Calculated properties

## ordered NbSSe0.5Te0.5 (P3m1, no. 156), P3m1-ordered, unlike-pair fraction 27%
PBE+D3(BJ) results
formation energy from the elements: -0.90 eV atom⁻¹